Calculated properties

Crystal  Space group  Case  Functional  Remark  Result
As₂CuU  P4/nmm  (001) biaxial strain, ε = +1.5%  DFT (r2SCAN)  doubtful: differences from other cells or methods may come from unequal k-meshes, smearings or other settings  largest on-site spin moment 2.239 Bohr magnetons
Al₄Ga₂P₃Sb₃  P-4m2  22% unlike-species pairs, P-4m2 ordering  TASK  -  calculated bandgap 1.3 eV
americium oxybromide (AmOBr)  P4/nmm  -  optB86b-vdW+U  -  magnetization M 2.0 μB per atom
iron digermanide (FeGe₂)  P4/mmm  treated as non-magnetic  DFT (PBEsol)  -  mean atomic volume 14 Å^3/atom
AlCuSTe  C2  -  hybrid DFT (HSE06)  -  calculated bandgap 1.9 eV
BeCdSeTe  R3m  -  DFT (r2SCAN)  -  calculated minimum vertical band gap 0.943 eV
Ag₂Au₂Cu  I4mm  -  AM05  -  mean atomic volume 16 Å^3/atom
AlC₂Hf₅  P-6m2  -  hybrid DFT (HSE06)  doubtful: it includes the strain energy of another functional's geometry  formation energy per atom -0.7 eV atom⁻¹